compound, symmetry, functional, remark, mixing energy relative to SrBiCuS2Se and SrBiCuS2Te in the Cmcm structure [meV per atom]
Cu2Bi2Sr2S4TeSe, "Amm2, orthorhombic", DFT (PBEsol), doubtful: the cell and its end members may not have kept one structure, 5.107